Computed values

crystal; space group; system; theory; result
elpasolite K2NaInF6; -; -; GW (G0W0 from r²SCAN); theoretical band-gap energy 9.61 eV
Hf2ZrCN2; I4mm; -; PBEsol; electron-phonon resistivity at 300 K 11.9 μΩ cm
HfNiCuIn; F-43m, No. 216; -; r2SCAN; average volume per atom 15.5 Å³ per atom
Ba3Sr3P3ICl2; Cm, No. 8; -3.6% equibiaxial strain in (001); PET-OMat-S (machine-learned potential); lowest Γ-point phonon frequency excluding acoustic modes (imaginary reported as negative) 54.73 1/cm
Ca3InO; Pm-3m, No. 221; under an applied pressure of 2 GPa; r2SCAN; "a-axis lattice constant 4.806 Å; theoretical density 3.755 g/cm^3; average distance from each atom to its closest neighbor 2.602 Å; minimum first-shell coordination distance d_min of In 3.399 Å; longest In bond length in the first coordination shell 3.399 Å; relative volume variation -3.409 %"
ZrS3; P2_1/m, No. 11; +1.5% [100] uniaxial strain; r²SCAN+D3(BJ); lowest Γ-point phonon frequency excluding acoustic modes (imaginary reported as negative) 83.43 1/cm
BaSrMgAs2; Cmc2_1, No. 36; -; PBEsol; lowest Γ-point phonon frequency excluding acoustic modes (imaginary reported as negative) 62.76 1/cm
Rb2NaP; P6_3/mmc, No. 194; +1.5% equibiaxial strain in (0001); HSE06; ε⊥ (normal to the (0001) plane) -1.497 %